Calculated properties

r2SCAN meta-GGA run on CaCoGa [P4/nmm] finished: 11 component of the elastic stiffness tensor in Voigt notation = 135 GPa, 12 component of the elastic stiffness tensor in Voigt notation = 2.4 GPa, 13 component of the elastic stiffness tensor in Voigt notation = 28.6 GPa, 33 component of the elastic stiffness tensor in Voigt notation = 82.5 GPa, 44 component of the elastic stiffness tensor in Voigt notation = 29.8 GPa, 66 component of the elastic stiffness tensor in Voigt notation = 39.0 GPa
r2SCAN meta-GGA run on KHgF3 [Pm-3m] finished: 11 component of the elastic stiffness tensor in Voigt notation = 104 GPa, 12 component of the elastic stiffness tensor in Voigt notation = 38.4 GPa, 44 component of the elastic stiffness tensor in Voigt notation = 6.8 GPa